Calculated properties

ωB97M-V//ωB97X-D3(BJ) gives the gas-phase dissociation BCl2(OiPr)⁺ → BCl(OiPr) + Cl⁺ (remark: not checked against measurements) a fragmentation energy at 0 K of 7.85 eV. HSE06 hybrid DFT predicts that an O vacancy near the interface between monoclinic ZrO2(001) and amorphous SiO2, ZrO2 on top (site bonded to 3 Zr atoms, 5.9 Å on the monoclinic ZrO2 side of interface 1) (remark: one site in one model; this method missed its lab check) has a U_eff (q = +1) of 0.49 eV, a U_eff (q = 0) of 0.98 eV and a U_eff (q = -1) of 0.22 eV. transition-state theory on optB88-vdW//r2SCAN+rVV10 predicts that (cyclopentadienyl)tris(dimethylamido)zirconium adsorbed on a-SiO2 slab with 4.1 surface OH per nm² (1.45 nm² slab cell, gas phase at 10 Pa) (remark: not checked against measurements; one patch of a glass that a learned potential made; the slab has a lower form) has a log10(θ) at adsorption-desorption equilibrium for the intact molecule, 250 °C, reactions ignored of -3.4. DLPNO-CCSD(T)/CBS//B3LYP-D4 plus ωB97M-V/SMD solvation predicts that the aqueous reaction with reactants SiF(OSiH3)3 and NH2OH and products SiF(ONH2)(OSiH3)2 and SiH3(OH) (1 M undissociated species in pure water, implicit solvent only) (remark: checked against only a few measurements) has a ΔrG(25 °C) of 20.9 kJ/mol. BEEF-vdW on rev-vdW-DF2 geometries gives an ordered monolayer of the phosphonic acid C8H19O3P (R-PO(OH)2 → RPO3H* + ½ H2, R = octyl) on unmodified ruthenium (0001) (areal density 3.97 nm⁻², 1-molecule supercell) (remark: this kind of calculation missed its lab check; such changes were mostly too negative) a work function change upon coating of -2.32 eV. r2SCAN ΔSCF on r2SCAN+rVV10 geometries gives a surface Mo atom (bonded to 10 Mo, and to 2 Cl of the adsorbate; 0.2 Å above the adsorbate-free surface's top heavy atom) beside the adsorbed product of the step WCl4* → WCl3* + Cl* (earlier: WCl5 dissociates at its bond to Cl) on Mo(110) (clean surface) (surface coverage 0.89 nm⁻²) (remark: its lab check passed, but had no case like this; the product may have lower forms) a Mo 3d5/2 core-electron binding energy (CEBE) from EF on a scale anchored to one measured line of 227.91 eV, a Mo 3d5/2 binding energy shift relative to the substrate peak of 0.01 eV, an initial-state contribution to the Mo 3d5/2 core-level shift relative to the substrate peak of 0.14 eV and a final-state component of the Mo 3d5/2 CLS (referenced to the substrate line) of -0.13 eV. DFT (PBEsol) predicts that a single Ni adatom on Si(111), with one H on each top Si atom (remark: the same calculation in r2SCAN+rVV10 missed its lab check on metal adatoms; the adatom is metastable, as it's lower once it enters or rearranges the surface; it lies within the top layers, so is no ordinary adatom) has an energy change on adsorbing an isolated atom on the surface (negative if bound) of -4.909 eV. CCSD(T)//ωB97X-D3(BJ) predicts that the gas-phase dissociative ionization e⁻ + BF3(NCMe) → BF3 + MeCN⁺ + 2 e⁻ (NCMe: acetonitrile) (remark: not checked against measurements) has a thermochemical reaction threshold ΔE(0 K) of 12.43 eV. r2SCAN with HSE06 band edges + a polaron self-interaction correction predicts that H_i in B-Ta2O5 (remark: a lower state may be missing; a charge may not be stable; such peaks were too low in GaN; not checked against measurements) has an Eem (radiative h⁺ capture, initial charge 0) of 3.53 eV. r2SCAN meta-GGA gives interstitial H (charge 0; as H on metal; nearest metals Zn at 1.8 Å, Zn at 2.4 Å, Zn at 2.4 Å, Zn at 2.7 Å and Zn at 3.1 Å) in amorphous oxide with a metal composition of In:Ga:Zn = 1:1:2 (remark: not checked against measurements; a learned potential made the glass; this form is never the stable one in HSE06) a standard deviation of the full EPR spectrum due to In, Ga and H hyperfine splittings of 17.4 mT, an rms width of the whole ESR spectrum from In, Ga and H hyperfine coupling with the dominant nucleus omitted of 3.3 mT and a spin delocalization (participation ratio, fraction of the ~160-atom cell) of 0.036. PBE0-D3(BJ)/SMD//B3LYP-D4 predicts that the aqueous-phase oxidation of GeHF2-SiH3 (a cluster representing SiGe) at the Ge-Si bond by the HO2⁻ ion (extra explicit H2O: 3, etchant: 1 mol/L, reaction type: multistep oxidation) (remark: this method missed its lab check; no saddle was found, so a constrained structure stands in for it) has a ΔG_TS1 relative to the sum of the isolated reactants (Ge–O bond making, T = 25 °C) of 23.5 kJ/mol. harmonic transition-state theory on r2SCAN+rVV10//rev-vdW-DF2 gives scission of surface-bound CH2CCC into surface-bound CH2C and C2 on the Co/Si termination of CoSi(100) (remark: the same calculation in rev-vdW-DF2 missed its lab check on barriers; the slab's lower magnetic state isn't used) a decadic logarithm of the forward rate coefficient in s⁻¹ at 200 °C of 1.1, a decadic logarithm of the forward rate coefficient in s⁻¹ at 300 °C of 3.2, a decadic logarithm of the forward rate coefficient in s⁻¹ at 400 °C of 4.7 and a log₁₀(k_−1/s⁻¹), reverse step, per site with θ = 1 for each reacting adsorbate, T = 300 °C of 7.7. PBEsol on HSE06 geometries gives the H_i-Si_N associate in β-Si3N4 (charge -1, spin 1/2, on the N site with 3 Si at a mean 1.74 Å, about C1 symmetry, nucleus: Si with 3 N at 1.77 to 1.78 Å and 1 Si at 2.22 Å, 2.22 Å from the atom with the most spin) (remark: this charge is never the stable one; the isotropic part lacks core polarization) a ²⁹Si Fermi contact term of -362 MHz and an anisotropic ²⁹Si hyperfine constant b (A∥ = a + 2b) of -16.2 MHz. r2SCAN meta-GGA predicts that N at the coincidence interface of Rh(111) with Ti(0001) (substituting for Rh 2.2 Å from the interface plane, towards the Ti, one solute atom per 1.00 nm², matched at 16:13 surface cells, rotated by 13.9°, Ti strained by 1.6% and 1.6%) (remark: not checked against measurements; an idealized interface, with no sites tried inside the Ti; an atom of the other material was displaced; the solute relaxes over 1 Å off that site) has an E_seg vs. interstitial solute in bulk Rh (E_seg < 0: segregation favored) of -5.38 eV. LAK on r2SCAN geometries predicts that a Ga atom (neighbours O at 1.81, 1.83 and 1.90 Å; H at 1.59 Å; nearest metal Ga at 3.07 Å; 1.59 Å from the defect) at interstitial H (charge -1; as H on metal; nearest metals Ga at 1.6 Å, In at 2.2 Å, Ga at 3.0 Å, Zn at 3.0 Å and Ga at 3.3 Å) in amorphous In-Ga-Zn oxide (In:Ga:Zn = 2:3:1) (remark: such values missed their lab check; a learned potential made the glass; usually not the lowest form at this charge; includes a lasting rearrangement of the glass) has a nuclear quadrupole coupling constant C_Q of ⁷¹Ga of 12.3 MHz and an EFG asymmetry parameter η of 0.35. rev-vdW-DF2 predicts that the Ti_Ni defect 4.0 Å beneath the Ni/Si-terminated (111) surface of NiSi (indexed with b < a < c) has a height h of Ti above the top atoms of the bare surface of -3.78 Å, a Ti off-centering distance of 0.30 Å, a r(Ti–nearest Si) of 2.43 Å, a r(Ti–nearest Ni) of 2.64 Å, a Bader effective charge of Ti of 1.08 e and a maximum host-atom displacement of 0.28 Å. binary-encounter-Bethe (BEB) theory on Hartree-Fock orbitals with an ωB97M-V threshold predicts that gaseous Hf(OMe)4(NHMe2) (name: (dimethylamine)tetramethoxohafnium) (remark: not checked against measurements; Hartree-Fock's electronic state may differ from DFT's) has a k_ion (Maxwellian electrons, kBT = 2 eV) of 6.3e-16 m³/s, a k_ion (Maxwellian electrons, kBT = 3 eV) of 5e-15 m³/s, a k_ion (Maxwellian electrons, kBT = 5 eV) of 3.4e-14 m³/s and a k_ion (Maxwellian electrons, kBT = 10 eV) of 1.9e-13 m³/s. rev-vdW-DF2 gives adsorbed SiHCl2 on the silicon-terminated (111) surface of CoSi2 already bearing 6.3 CH2CHCH2 per square nanometer (A = 1.12 nm²) (remark: this method missed its lab check on clean surfaces; the surface itself rearranges; an adsorbed state may be short-lived; the search may have missed a lower arrangement of the layer) an energy of formation from HCl(g), SiH4(g) and H2(g) of -0.45 eV. PBEsol on r2SCAN geometries predicts that slip by 1/2[1-11] on (110) in CoAl in Pm-3m (under 2% tensile biaxial strain in the plane) (remark: not checked against measurements; the energy rises all the way to the end) has an unstable stacking fault energy γ_usf with in-plane relaxation also allowed of 1373 mJ/m². r2SCAN + transition-state theory with r2SCAN vibrations gives Si_Ca–V_Ca defect complex in CaSi in Cmcm (remark: this method missed its lab check on diffusion in compounds; a lower path may exist; uses lower magnetic states in which it wasn't relaxed) a log10 Dd ∥ a (defect diffusivity in cm²/s, T = 300 °C) of -10.7. r2SCAN+rVV10//rev-vdW-DF2 predicts that the loss of one H atom from adsorbed SiH2I2 to the Cu(111) surface, leaving SiHI2* and H* (remark: the same calculation in rev-vdW-DF2 missed its lab check; the barrier may be far too high, as the path may not begin at the reactant's lowest pose; it probably has a faster way to split; only an estimate, as no saddle converged; a reactant or product has no intact minimum) has an Ea,app (from the gas-phase reactant) of -2.13 eV. RPBE//r2SCAN+rVV10 gives the reaction N-H* + SiMe3(NMe2) → N-SiMe3* + HNMe2 (first ligand exchange) on NH2/H-terminated AlN(10-10), with one NH2 per surface Al and one H per surface N (surface supercell of 0.93 nm²) (remark: r2SCAN+rVV10 missed its lab check on barriers) a ΔE‡ (from the adsorbed state) of 2.27 eV, an apparent activation energy (TS relative to the separated reactants) of 2.63 eV, an Eb,rev referenced to the adsorbed products of 1.95 eV and an overall activation energy, largest rise from any state to a later one, with desorption included of 2.63 eV. ωB97X-D3(BJ) predicts that gaseous BCl2Br⁺ (doublet, cation of: bromodichloroborane) has a B Hirshfeld charge of 0.21 e, a lowest Cl Hirshfeld atomic charge of 0.13 e, a most positive Hirshfeld charge on a single Cl atom of 0.20 e, a Br Hirshfeld charge of 0.45 e, a net Hirshfeld spin population at the B site of 0.01 and a lowest Hirshfeld spin population on a single Cl atom of 0.00. rev-vdW-DF2 predicts that Cu(111) under a methylated silica monolayer that faces it with 4 methyl groups per Si8O12 cell (representing a low-k dielectric) (remark: not checked against measurements; an idealized interface) has a work of adhesion (W_adh) of 0.138 J/m2.